Se substituting for Br in PtBr2I2 (space group C2/m) (1 in 10) was studied in DFT-LDA (remark: doubtful: it includes the strain energy of another functional's geometry), where its ΔE$_{sub}$ equals 1.79 eV. Within DFT (PBEsol), beta-LiSn is found to have an average DOS within approximately ±0.4 eV of the Fermi level of 0.282 states/eV per atom.